Calculated properties

[HSE06] monoclinic HfO2 in P21/c, Ru on Hf's site, charge +1, spin 3/2, about C1 symmetry, nucleus: O with 1 Ru at 1.87 Å and 2 Hf at 2.13 to 2.20 Å, 1.87 Å from the atom with the most spin: principal ¹⁷O hyperfine value (smallest in size) = 7.48 MHz, principal ¹⁷O hyperfine value (middle in size) = -9.46 MHz, principal ¹⁷O hyperfine value (largest in size) = -16.2 MHz, core-polarization part of the isotropic ¹⁷O hyperfine coupling = 9.16 MHz
[HSE06] low quartz (SiO₂), complex formed by an As-on-Si substitution and a P-on-Si substitution, charge -1, spin 1/2, about C1 symmetry, nucleus: O with 2 Si at 1.61 to 1.64 Å, 3.19 Å from the atom with the most spin (remark: this charge is never the stable one): principal ¹⁷O hyperfine value (smallest in size) = -6.00 MHz, principal ¹⁷O hyperfine value (middle in size) = -6.06 MHz, principal ¹⁷O hyperfine value (largest in size) = -16.6 MHz, core-polarization part of the isotropic ¹⁷O hyperfine coupling = 2.54 MHz